an N dangling bond (backed by three Ga) with added F near the interface of Si3N4 on the polar faces of GaN, 1.1 Å into the GaN from interface 2, the N face, (000-1), of GaN against Si3N4; HISS (remark: one site in one model; the site was built around H, so may be tight; a lower structure may be missing; the passivant doesn't stay bonded at the defect; the defect moves or rebonds away from this site; not checked against measurements); energy of reaction for passivation, with the atomic chemical potential fixed by F<sub>2</sub> molecules and E<sub>F</sub> at the centre of the GaN band gap (negative if energy is released) -1.70 eV; passivation reaction energy (negative if exothermic) from HF, releasing 1/2 H<sub>2</sub>, Fermi level at mid-gap of GaN 1.34 eV